RPBE at r²SCAN's lattice gives Al on In's site next to N on O's site in bixbyite In2O3 (space group Ia-3) (charge +2, C1 symmetry) a bond length r(N–O) in the defect centre of 1.386 Å and a ⟨d(Al–O)⟩ over 2 O neighbors of the defect Al of 1.875 Å.
PBEsol at r²SCAN's lattice gives the N-La pair (NO–LaHf) in ordered Hf0.5Zr0.5O2 (space group #7) (polar o-phase, alternating Hf/Zr (001) layers, q = 0, 4-coordinate O site, defect point group C1) a bond length r(N–O) in the defect centre of 1.501 Å.
HSE06 at r²SCAN's lattice predicts that N on O's site next to a vacancy of Al in theta-Al2O3 (space group C2/m) (charge 0, at a 3-fold site of O, Cs symmetry) has a bond length r(N–O) in the defect centre of 1.264 Å.
HSE06 at r²SCAN's lattice predicts that the N-Ca pair (NO–CaY) in bixbyite yttria (C1-symmetric defect with net charge +1) has a bond length r(N–O) in the defect centre of 1.379 Å.